With r2SCAN+rVV10, we obtain for ZrO2:(La,Ta) in the polar Pca2₁ phase, on 12.5% and 12.5% of cation sites respectively (fully relaxed (zero stress), one Zr24La4Ta4O64 SQS realization, single ferroelectric domain, Voigt axes 1 ∥ long lattice vector and 3 ∥ P counted from fluorite) (remark: not checked against measurements; the polar phase is strongly distorted) an elastic constant C11 of 205 GPa, an elastic constant C22 of 343 GPa, an elastic constant C33 of 325 GPa, an elastic constant C23 of 127 GPa, an elastic constant C13 of 66 GPa and an elastic constant C12 of 91 GPa.

Calculations on polar orthorhombic (Pca21) HfO2 with La on 6.25% of the cation sites, Sc on 6.25% of the cation sites and compensating vacancies on 3.12% of the O sites (stress-free, one quasi-random Hf28La2Sc2O62 cell, single domain, axis 1 the long one and 3 along the polarization as counted from fluorite) with r2SCAN+rVV10 (remark: not checked against measurements) yield an elastic constant C11 of 359 GPa, an elastic constant C22 of 359 GPa, an elastic constant C33 of 367 GPa, an elastic constant C23 of 118 GPa, an elastic constant C13 of 108 GPa and an elastic constant C12 of 136 GPa.

Calculations on Pca2₁ HfO2 with 6.25% La on cation sites, compensated by vacancies on 1.56% of O sites ((001)-oriented film, ε = -3% (biaxial), one Hf30La2O63 special quasirandom structure, monodomain, x1 along the long cell axis, x3 along P referenced to fluorite) with r²SCAN (remark: not checked against measurements) yield an elastic constant C11 of 435 GPa, an elastic constant C22 of 372 GPa, an elastic constant C33 of 405 GPa, an elastic constant C23 of 163 GPa, an elastic constant C13 of 153 GPa and an elastic constant C12 of 190 GPa.

Calculations on Y-doped wurtzite Al0.75Sc0.25N with Y on 16.7% of cation sites (single-domain (0001) epitaxial film, +3% biaxial strain, alloy modeled by one Al28Sc12Y8N48 SQS) with GGA-PBEsol (remark: not checked against measurements) yield an elastic constant C11 of 237 GPa, an elastic constant C12 of 130 GPa, an elastic constant C13 of 124 GPa, an elastic constant C33 of 125 GPa and an elastic constant C44 of 108 GPa.

Calculations on wurtzite AlN with Ca on 16.7% of the cation sites and Si on 16.7% of the cation sites ((0001) film at +2% biaxial strain, one quasi-random Al32Ca8Si8N48 cell, single domain) with GGA-PBEsol (remark: not checked against measurements) yield an elastic constant C11 of 267 GPa, an elastic constant C12 of 104 GPa, an elastic constant C13 of 98 GPa, an elastic constant C33 of 243 GPa and an elastic constant C44 of 93 GPa.

With r2SCAN+rVV10, we obtain for polar orthorhombic (Pca21) ZrO2 with Co on 3.12% of the cation sites and compensating vacancies on 1.56% of the O sites (stress-free, one quasi-random Zr31CoO63 cell, single domain, axis 1 the long one and 3 along the polarization as counted from fluorite) (remark: not checked against measurements) an elastic constant C11 of 354 GPa, an elastic constant C22 of 371 GPa, an elastic constant C33 of 371 GPa, an elastic constant C23 of 123 GPa, an elastic constant C13 of 107 GPa and an elastic constant C12 of 138 GPa.

With r²SCAN, we obtain for Pca2₁ ZrO2 with 9.38% Cd on cation sites, compensated by vacancies on 4.69% of O sites (fully relaxed (zero stress), one Zr29Cd3O61 SQS realization, single ferroelectric domain, Voigt axes 1 ∥ long lattice vector and 3 ∥ P counted from fluorite) (remark: not checked against measurements; the polar phase is strongly distorted) an elastic constant C11 of 279 GPa, an elastic constant C22 of 361 GPa, an elastic constant C33 of 359 GPa, an elastic constant C23 of 132 GPa, an elastic constant C13 of 95 GPa and an elastic constant C12 of 121 GPa.

With GGA-PBEsol, we obtain for wurtzite-type Zn0.67Mg0.33O substituted with sodium on 4.17% of the cation sites and compensating oxygen vacancies on 2.08% of the oxygen sites (stress-free, Zn30Mg16Na2O47 SQS supercell, one configuration, monodomain) (remark: not checked against measurements) an elastic constant C11 of 179 GPa, an elastic constant C12 of 105 GPa, an elastic constant C13 of 93 GPa, an elastic constant C33 of 164 GPa and an elastic constant C44 of 38 GPa.

Calculations on polar orthorhombic (Pca21) HfO2 with Lu on 6.25% of the cation sites and compensating vacancies on 1.56% of the O sites ((001) film at 0% biaxial strain, one quasi-random Hf30Lu2O63 cell, single domain, axis 1 the long one and 3 along the polarization as counted from fluorite) with DFT-LDA (remark: not checked against measurements) yield an elastic constant C11 of 412 GPa, an elastic constant C22 of 403 GPa, an elastic constant C33 of 396 GPa, an elastic constant C23 of 139 GPa, an elastic constant C13 of 135 GPa and an elastic constant C12 of 169 GPa.

With GGA-PBEsol, we obtain for wurtzite AlN with 16.7% B and 16.7% Y on the cation sublattice (stress-free, Al32B8Y8N48 SQS supercell, one configuration, monodomain) (remark: not checked against measurements) an elastic constant C11 of 235 GPa, an elastic constant C12 of 105 GPa, an elastic constant C13 of 110 GPa, an elastic constant C33 of 268 GPa and an elastic constant C44 of 90 GPa.

Calculations on wurtzite ZnO with 16.7% Li and 16.7% Al on the cation sublattice (stress-free, Zn32Li8Al8O48 SQS supercell, one configuration, monodomain) with r2SCAN+rVV10 (remark: not checked against measurements) yield an elastic constant C11 of 184 GPa, an elastic constant C12 of 101 GPa, an elastic constant C13 of 89 GPa, an elastic constant C33 of 181 GPa and an elastic constant C44 of 41 GPa.

Calculations on Pca2₁ ZrO2 with 6.25% Y on cation sites, compensated by vacancies on 1.56% of O sites ((001)-oriented film, ε = +1% (biaxial), one Zr30Y2O63 special quasirandom structure, monodomain, x1 along the long cell axis, x3 along P referenced to fluorite) with GGA-PBEsol (remark: not checked against measurements) yield an elastic constant C11 of 304 GPa, an elastic constant C22 of 352 GPa, an elastic constant C33 of 342 GPa, an elastic constant C23 of 115 GPa, an elastic constant C13 of 97 GPa and an elastic constant C12 of 114 GPa.

With GGA-PBEsol, we obtain for polar orthorhombic (Pca21) ZrO2 ((111) film at +1% biaxial strain, single domain, axis 1 the long one and 3 along the polarization as counted from fluorite) (remark: not checked against measurements) an elastic constant C11 of 337 GPa, an elastic constant C22 of 369 GPa, an elastic constant C33 of 361 GPa, an elastic constant C23 of 120 GPa, an elastic constant C13 of 100 GPa and an elastic constant C12 of 129 GPa.

With DFT-LDA, we obtain for Hf0.5Zr0.5O2:(La,Ta) in the polar Pca2₁ phase, on 6.25% and 6.25% of cation sites respectively ((001)-oriented film, ε = 0% (biaxial), one Hf14Zr14La2Ta2O64 special quasirandom structure, monodomain, x1 along the long cell axis, x3 along P referenced to fluorite) (remark: not checked against measurements) an elastic constant C11 of 385 GPa, an elastic constant C22 of 396 GPa, an elastic constant C33 of 371 GPa, an elastic constant C23 of 141 GPa, an elastic constant C13 of 130 GPa and an elastic constant C12 of 163 GPa.

With HSE, we obtain for wurtzite AlN with 4.17% Zn and 4.17% Si on the cation sublattice (stress-free, Al44Zn2Si2N48 SQS supercell, one configuration, monodomain) (remark: not checked against measurements) an elastic constant C11 of 402 GPa, an elastic constant C12 of 140 GPa, an elastic constant C13 of 109 GPa, an elastic constant C33 of 383 GPa and an elastic constant C44 of 120 GPa.

With DFT-LDA, we obtain for Ce-alloyed polar Pca2₁ ZrO2 with Ce on 6.25% of cation sites ((111)-oriented film, ε = 0% (biaxial), one Zr30Ce2O64 special quasirandom structure, monodomain, x1 along the long cell axis, x3 along P referenced to fluorite) (remark: not checked against measurements) an elastic constant C11 of 388 GPa, an elastic constant C22 of 390 GPa, an elastic constant C33 of 371 GPa, an elastic constant C23 of 136 GPa, an elastic constant C13 of 131 GPa and an elastic constant C12 of 164 GPa.